4H-silicon carbide (P63mc, no. 186), interstitial H atom paired with an interstitial O atom, 4H polytype, charge 0, spin 1/2, about C1 symmetry, nucleus: C with 4 Si at 1.89 Å, 3.62 Å from the atom with the most spin by r²SCAN on HSE06 geometries (remark: this charge is never the stable one; in a test radical the isotropic part was over 25% off the all-electron value) -> isotropic ¹³C hyperfine coupling a 29.4 MHz, axial ¹³C hyperfine coupling b (A∥ = a + 2b) 0.17 MHz
carbon (Fd-3m, no. 227), interstitial H atom, charge 0, spin 1/2, about D3d symmetry, nucleus: C with 4 C at 1.52 to 1.54 Å, 3.68 Å from the atom with the most spin, mean of 6 alike by HSE06 -> isotropic ¹³C hyperfine coupling a 8.44 MHz, axial ¹³C hyperfine coupling b (A∥ = a + 2b) 0.84 MHz, net spin on the atom (in its Voronoi cell) 0.007 electrons, net s spin on the atom (in its PAW sphere) 0.001 electrons, net p spin on the atom (in its PAW sphere) 0.003 electrons